crystal  symmetry  case  functional  average transverse strain [%]
Ta2Ir  I4/mmm, no. 139  -2% strain applied along the [001] axis  r²SCAN  0.833
ordered Mg0.2Hg0.8S  P3m1, no. 156  -3% strain applied along the [1-100] axis  r²SCAN  1.101
Al7As4Sb3  R3, no. 146  +1.6% strain applied along the [0001] axis  HSE  -0.312
HfCrN  P4/nmm, no. 129  +2% strain applied along the [001] axis  r²SCAN  -0.371
Sc3Ti5N8  R-3m, no. 166  +2% strain applied along the [1-100] axis  r²SCAN  -0.409
CoNiCl6  P-31m, no. 162  +2% strain applied along the [0001] axis  rev-vdW-DF2  -0.237
Mg6MnAs2  P-62m, no. 189  -0.75% strain applied along the [0001] axis  GGA-PBEsol  0.222
CaMgPd2Si2  P-3m1, no. 164  +1% strain applied along the [11-20] axis  r²SCAN  -0.311
Hf2Ge  I4/mcm, no. 140  +3% strain applied along the [110] axis  r²SCAN  -0.695
NbMoAl6  P4/mmm, no. 123  -1.5% strain applied along the [001] axis  r²SCAN  0.338
Mo3InO9  P6mm, no. 183  +2.4% strain applied along the [0001] axis  r²SCAN  -0.309
Pb5SnSe6  P-3m1, no. 164  +2% strain applied along the [0001] axis  HSE  -0.653
kagome FeGe  -  +2.4% strain applied along the [11-20] axis  GGA-PBEsol  -0.761
NbTe2  P-6m2, no. 187  -1% strain applied along the [1-100] axis  r2SCAN+D3(BJ)  0.225
Cu2Al3  P-3m1, no. 164  +2.4% strain applied along the [1-100] axis  r²SCAN  -0.655
9R-BaRuO3  R-3m  +1.5% uniaxial strain along [1-100]  r²SCAN  -0.404